Crystal	Space group	System	Functional	Remark	Result
Ge(100)(2×1) with 0.5 ML OH and 0.5 ML H paired on each dimer, with OH confined to one side of the row	-	C atom (in C2H5Zn; bonded to 3 H and C) of reacted ZnEt2 (split into C2H6OZn (with OH from the slab, on O) and C2H5 (on Ge)), adsorbed at a surface density of 0.78 × 10¹⁴ per cm²	r²SCAN on r²SCAN+rVV10 geometries	other products may be lower	Bader charge of C (ground state) 0.01 e; Bader charge of C (with the core hole, counting its charge) -1.10 e; adsorbate's gain of Bader electrons with the core hole (which overstates the charge transfer) 0.14
crystalline GaF₃	R-3c	etch reaction GaF3(s) + CH3SH(g) → GaF2(SCH3)(g) + HF(g)	ωB97M-V//r²SCAN+rVV10	only r2SCAN+rVV10 has a lab check's verdict	overall reaction energy per atom removed 2.47 eV
a-In-Zn-O (cation ratio In:Zn = 1:5)	-	O atom (bonded to 4 Zn; 3.95 Å from the defect) at interstitial H (charge +1; as a hydroxyl; nearest metals Zn at 2.3 Å, Zn at 2.4 Å, Zn at 2.6 Å, Zn at 2.7 Å and Zn at 2.8 Å)	LAK on r²SCAN geometries	such values missed their lab check; a learned potential made the glass; includes a lasting rearrangement of the glass	quadrupole coupling C_Q of ¹⁷O -1.94 MHz
HfO₄Si	I4₁/amd	phosphorus-phosphorus pair (P_Si–P_Si), q = +1, S = 1/2, approximately C1 symmetry	DD-PBE0 on HSE06 geometries	this charge is never the stable one	net spin on all the Hf atoms 0.04 electrons; net spin on all the O atoms 0.47 electrons; net spin on all the P atoms 0.48 electrons; net spin on all the Si atoms 0.01 electrons
bare NiAl(110)	-	ordered monolayer of the thiol C6HF5S (R-SH → RS* + ½ H2, R = pentafluorophenyl), 4.33 molecules per nm², 2 per cell	rev-vdW-DF2	this kind of calculation missed its lab check	monolayer thickness (from the uncoated surface's top atom to the molecules', not counting H) 7.4 Å
MFM capacitor at V = 0 (film: Pca21 Hf₀.₅Zr₀.₅O₂ (001), both electrodes: W (110))	-	8 cation planes thick, ordered alloy, bcc W strained to fit the film, abrupt single-domain model, polarization counted from cubic fluorite, polarized from bottom to top, with one added O atom in the top electrode, one per 79 Å², neutral cell, planes counted from the interface that the polarization points away from	r²SCAN+rVV10	not checked against measurements	density of states at the Fermi level in cation plane 1 0.10 per eV per cation; density of states at the Fermi level in cation plane 2 0.0054 per eV per cation; density of states at the Fermi level in cation plane 3 0.00028 per eV per cation; density of states at the Fermi level in cation plane 4 2e-05 per eV per cation; density of states at the Fermi level in cation plane 5 3.8e-05 per eV per cation; density of states at the Fermi level in cation plane 6 0.00047 per eV per cation
the reaction SiCl* + H* → HCl* + Si* on Ni-terminated δ-Ni2Si(100) (axes b < a < c) precovered with 15.3 Si per nm²	-	1.05 nm² cell	RPBE//rev-vdW-DF2	the barrier may be too high, as the path starts above the reactants' lowest state	reverse activation barrier from the separately adsorbed products 0.54 eV
a-InGaZnO₄ (6.9 OH/nm²)	-	N atom (in C6H17HfN2O; bonded to 2 C and Hf) of the adsorbed product of the step O-Hf(NEtMe)3* + H2O → O-Hf(NEtMe)2(OH)* + HNEtMe (earlier: Hf(NEtMe)4 binds at O-H and loses NEtMe as HNEtMe), adsorbed at a surface density of 0.86 × 10¹⁴ per cm²	r²SCAN ΔSCF on r²SCAN+rVV10 geometries	not checked against measurements; one small patch, and a learned potential made the glass; the surface is metastable, as it has a lower form; the product may have lower forms	core-level N 1s binding-energy shift (relative to N bonded to 2 C and Hf in gaseous Hf(NEtMe)4) -1.00 eV; initial-state part of the N 1s shift (relative to N bonded to 2 C and Hf in gaseous Hf(NEtMe)4) -0.26 eV; final-state (screening) part of the N 1s shift (relative to N bonded to 2 C and Hf in gaseous Hf(NEtMe)4) -0.74 eV
rutile GeO2	P42/mnm	Si on Ge's site next to a vacancy of Ge, charge -3, spin 1/2, about C1 symmetry, nucleus: O with 1 Si at 1.80 Å and 1 Ge at 1.93 Å, with the most spin	DD-PBE0 on HSE06 geometries	-	isotropic ¹⁷O hyperfine coupling a -57.9 MHz; axial ¹⁷O hyperfine coupling b (A∥ = a + 2b) -130 MHz; net spin on the atom (in its Voronoi cell) 0.848 electrons
HfO₄Zr	Pc	scandium substitutional on hafnium (Sc_Hf), polar orthorhombic phase, Hf and Zr in alternate (001) planes, charge 0, spin 1/2, about C1 symmetry, nucleus: O with 2 Hf at 2.03 to 2.22 Å and 1 Zr at 2.16 Å, 2.58 Å from the atom with the most spin	DFT-HSE06	a lower, rearranged state exists	net p spin on the atom (in its PAW sphere) 0.076 electrons
polar orthorhombic HfO₂ (space group Pca2_1) with 6.25% of the cations replaced by Sc and 3.12% by Mo	-	zero external stress, one Hf₂₉Sc₂MoO₆₄ SQS supercell, one domain, index 1 for the long axis and 3 for the polar axis, pointing along P relative to fluorite	DFT-HSE06	not checked against measurements	piezoelectric constant d33 -1.9 pm/V; piezoelectric constant d31 -7.1 pm/V; piezoelectric constant d32 -1.8 pm/V; piezoelectric constant d15 -5.2 pm/V; piezoelectric constant d24 5.6 pm/V; piezoelectric constant d33,f of a clamped film (along c) -3.96 pm/V
Ir	Fm-3m	Mn-N pair (Mn on Ir's site and interstitial N), 108-site supercell, 3.22 Å apart, sharing 2 host neighbours, N beside 4 Ir	DFT-r2SCAN	not checked against measurements	binding energy (positive if they attract) 0.037 eV
c-BN	-	vacancy-beryllium pair (V_B–Be_B), most stable geometry for each charge state	DD-r²SCAN	the spin is unsure; not checked against measurements	lowest principal value of the elastic dipole (positive if it expands the crystal) (charge 0) 7.8 eV; middle principal value of the elastic dipole (positive if it expands the crystal) (charge 0) 15.5 eV; highest principal value of the elastic dipole (positive if it expands the crystal) (charge 0) 15.6 eV
bare Pt(111)	-	Cl atom (in BCl2; bonded to B, and to Pt of the surface) of the adsorbed product of the step BCl3 → BCl2* + Cl*, coverage 0.94 per nm²	r²SCAN on r²SCAN+rVV10 geometries	the program warned about the relaxation's electronic state; the product may have lower forms	Bader charge of Cl (ground state) -0.55 e; Bader charge of Cl (with the core hole, counting its charge) -0.03 e; adsorbate's gain of Bader electrons with the core hole (which overstates the charge transfer) 0.68
solid Nb(hmds)(CH2tBu)2(C3H9NSi) (CH2tBu has SMILES CC(C)(C)[CH2-], C3H9NSi has SMILES C[Si](C)(C)[N-2])	-	molecular solid in P-1, primitive cell of 4 formula units, assumed to pack like the corresponding tantalum compound	PBE0-D4//rev-vdW-DF2	the same calculation in rev-vdW-DF2 missed its lab check on differences between like compounds	static sublimation energy (no vibrations) 109.3 kJ/mol; sublimation enthalpy at 298 K (estimated as the static energy minus 2RT) 104.3 kJ/mol; D4 dispersion part of the static sublimation energy 134.0 kJ/mol
bare wurtzite ZnO(10-10)	-	ordered monolayer of the phosphonic acid C2H7O3P (R-PO(OH)2 → RPO3H* + H*, R = ethyl, H* on a surface anion), 3.98 molecules per nm², 2 per cell	rev-vdW-DF2	a proton has passed between the heads, so the equation gives their average form	mean number of bonds to the surface 1.5 per molecule; mean bond length from the molecule's O to the surface's Zn 1.93 Å
amorphous In-Ga-Zn-O (In:Ga:Zn = 1:1:4)	-	Zn atom (bonded to 4 O and 1 H; to 4 O without the defect; 1.70 Å from the defect) at an O vacancy with one H 4.2 Å away (charge -1; as H on metal; the missing O was bonded to 4 Zn; the metals nearest to the vacant site are Zn at 1.5 Å, Zn at 1.7 Å, In at 2.1 Å, Zn at 2.7 Å and Zn at 3.3 Å)	LAK on r²SCAN geometries	such values missed their lab check; a learned potential made the glass; it may ionize in a larger cell; metals trap two of the electrons, and in HSE06 such forms are almost never as stable as charge +1	quadrupole coupling C_Q of ⁶⁷Zn 8.7 MHz
amorphous In-Ga-Zn oxide (In:Ga:Zn = 2:3:1)	-	O atom (bonded to 1 In, 1 Ga and 1 Zn; 3.83 Å from the defect) at an O vacancy (charge 0; the missing O was bonded to 2 In and 1 Ga; nearest metals Ga at 1.5 Å, In at 1.7 Å, In at 2.5 Å, Ga at 2.8 Å and Zn at 3.1 Å)	DFT-r2SCAN	such values missed their lab check; a learned potential made the glass	quadrupole coupling C_Q of ¹⁷O -5.36 MHz; field-gradient asymmetry η 0.84
a shorted capacitor of wurtzite Al0.67Sc0.33N (0001) between Pt(111) electrodes	-	8 cation planes thick, ordered alloy with zigzag chains of the rarer cation, fcc Pt strained to fit the film, abrupt single-domain model, with Ta in place of the metal of the electrode's first plane at its top interface, polarized toward the top interface	PBEsol with a finer k-mesh on r²SCAN+rVV10 geometries	the same calculation in HSE06 missed its lab check; an electrode reconstructed	electron barrier (interface that the polarization points away from) 1.56 eV; electron barrier (interface that the polarization points toward) 1.50 eV; hole barrier (interface that the polarization points away from) 1.25 eV; hole barrier (interface that the polarization points toward) 1.31 eV
Si(110):H (1 H per top Si)	-	etch step (*Si)(*SiH)2SiH + H2O(g) + NH3(g) → (*Si)(*SiH)2Si(OH) + H2(g) + NH3(g) (H2O replacing H, with NH3 as the proton's relay), A_cell = 1.25 nm²	HSE06-D3(BJ)//r²SCAN+rVV10 with a ωB97M-V cluster correction	r2SCAN+rVV10 missed its lab check on barriers	activation barrier (from the adsorbed state) 1.19 eV; transition-state energy (relative to the separated reactants) 0.63 eV; reverse barrier (from an intermediate) 1.45 eV
vanadium- and lithium-doped TiO₂ anatase (3 V and 1 Li in place of titanium in 16 formula units)	-	most stable of the configurations tested, unstressed, P1 space group	HSE06 on r²SCAN+rVV10 geometries	not checked against measurements	calculated band gap 3.3 eV
LaCl₃(10-10)	-	reaction La* + 3 Cl* + 2 CH3COOH(g) → La vacancy + LaCl(CH3COO)2(g) + 2 HCl(g) at a top La atom (originally bonded to 8 Cl), 1.96 nm² slab cell	rev-vdW-DF2//r²SCAN+rVV10	r2SCAN+rVV10 missed its lab check on which materials etch	overall reaction energy per atom removed 4.05 eV
a-SiOₓ (x = 1.75, Si₄₀O₇₀ model)	-	reaction Si-O + HBr → Si-Br + H-O of one molecule with one Si-O bond, one bond chosen for product stability, 1.64 Å long, coordination 4 O at the attacked Si and 2 Si at the leaving O, angle at that O 128°	r²SCAN+rVV10	the glass is a bond-switching model	calculated gap of the cell at Γ (before the molecule comes) 5.02 eV; calculated gap of the cell at Γ (with the molecule beside it, before it reacts) 5.03 eV; calculated gap of the cell at Γ (in the product) 5.08 eV
hydrogen interstitial (H_i) in amorphous SnO₂	-	site-averaged value	DD-PBE0 + transition-state theory with r²SCAN prefactors	a learned potential made the glass; not checked against measurements; only 4 of 18 sites gave a value; in r2SCAN it would probably ionise first at some sites; a larger cell would probably lower r2SCAN's barrier at some sites	log10 of the lowest-barrier hop's rate per second (charge -1, from H on metal to a hydroxyl, at 100 °C) 4.0; log10 of the lowest-barrier hop's rate per second (charge -1, from H on metal to a hydroxyl, at 250 °C) 6.7; log10 of the lowest-barrier hop's rate per second (charge -1, from H on metal to a hydroxyl, at 400 °C) 8.2